OFR2 run on InSbSSe2 (#156), -0.5% [11-20] uniaxial strain finished: calculated bandgap = 0.50 eV